Computed values

According to r²SCAN, CsCl-type GaIr has a calculated band gap of 0.00 eV.